[hybrid DFT (HSE06)] ordered AlSb0.75As0.25 (P-43m, No. 215), point defect Sc_Al, ordered alloy, chemical potentials referenced to the elemental phases (remark: a hybrid suits this metal reservoir poorly; not checked against measurements): formation energy with Fermi level in mid gap = -0.38 eV, most stable charge with Fermi level in mid gap = 0.00 e, formation energy with Fermi level at valence band top (charge 0) = -0.38 eV